Computed values

## La atom occupying an Ti site in amorphous TiSi, avg. over sites
PBEsol on r²SCAN geometries results
remark: not checked against measurements; a learned potential made the glass; some hops differ from the host atom's; only 1 site gave a value; sites were chosen for an easy hop of the host's atom
vacancy-hop activation energy relative to Ti self-diffusion (migration barrier difference minus binding energy): -1.41 eV